formula  space group  system  theory  result
Ti2PdZn  P4/mmm, no. 123  -  PBEsol  enthalpy of formation -0.36 eV atom⁻¹
HfZrSnSiO8  I-4m2, no. 119  (1,1) superlattice  MACE-MPA-0 (machine-learned potential)  Hill shear modulus 59.95 GPa; VRH-averaged elastic modulus E 163.2 GPa; C11 311.7 GPa; C12 92.54 GPa; C13 139.1 GPa; C33 432.2 GPa
ordered GaSe0.5S0.5  -  2D sheet, parallel-stacked bilayer with S in the hollow position  PBE+D3(BJ)  a-axis length 3.693 Å; nearest-neighbor distance averaged over all atoms 2.419 Å; distance between the outermost atomic planes 12.59 Å; center-to-center interlayer distance 7.848 Å
Ni2Pd2SiGe3  Pm, no. 6  (2,2) superlattice  r2SCAN  average bond length from Ni to its 10 closest atoms 2.583 Å; average bond length from Pd to its 10 closest atoms 2.695 Å